Simulation summary

(001) monoclinic CsLiPbSe2 surface (C2/m, #12), 9.8 Å film
functional: PBEsol
calculated lowest direct bandgap: 1.620 eV

(010) monoclinic SrSnS2 surface (Cm, #8), 11.7 Å film
functional: HSE06
calculated lowest direct bandgap: 2.093 eV